DFT results

LAK on r2SCAN geometries gives an In atom (bonded to 6 O at 2.07 to 2.30 Å) in amorphous InGaZnO4 (cooled at 270 K/ps) (defect-free, quenched sample 2) (remark: such values missed their lab check, which had only other elements; a learned potential made the glass) a quadrupole coupling C_Q of ¹¹⁵In of -133 MHz.